[PBE] TaWCO in P3m1: mean atomic volume = 12.9 Å^3/atom
[SevenNet-0 (machine-learned potential)] Mo1 Ta1 V4 in F-43m, neutral Ta vacancy defect, 24-atom cell, from the pure elements: defect formation energy = 4.21 eV
[PBE0] ordered Sn0.5Si0.5S2 in P-4m2: calculated bandgap = 3.07 eV
[PBEsol] aluminum(III) oxide in R3m, O-site Cl (site 2 of 3), 1 in 21: unit cell dimension a = 3.043 Å, cell parameter along the c axis = 17.98 Å, mean distance between the dopant and its 4 nearest neighbours = 2.325 Å, relative variation of the volume per atom = 5.595 %